{"compound": "BaSrLa2F10", "space_group": "C2", "method": "HSE", "remark": "doubtful: the cell and its end members may not have kept one structure", "energy relative to the composition-weighted average of BaLaF5 and SrLaF5 in their C2/c forms [meV atom⁻¹]": 2.550}